Calculations on CdHg₂SeTe₂(1 0 0) surface (space group Imm2, #44) (9.0 Å film) with PBEsol yield a γ_surf of 0.21 J m-2. Calculations on the (010) surface of La2AlSi (space group Pmc21) (12.1 Å film) with HSE06 yield a vacuum work function of 3.34 eV.